transition-state theory on rev-vdW-DF2//r2SCAN+rVV10 (no better than guessing on published processes) gives the initial uptake of tricarbonyl(trimethylenemethane)ruthenium after the inhibitor 2,2,6,6-tetramethyl-3,5-heptanedione (enol) (100 Pa; a layer with a one-molecule gap in each cell wherever it stays) on uncovered Ru(0001) compared with a SiOCH surrogate, methylated amorphous SiO2 carrying 2.8 Si-bound CH3 and 1.4 OH per nm² (precursor partial pressure 10 Pa) (remark: this method missed its lab check on sticking probabilities; first steps on ideal surfaces, not a film's selectivity; one patch of a glass that a learned potential made; the slab may have a lower form; this approach missed its lab check on selectivity; uptake on Ru(0001) is rough; uptake on SiOCH may be too low) a log10 of the uptake rate on Ru(0001) over that on SiOCH (150 °C) of 11.3.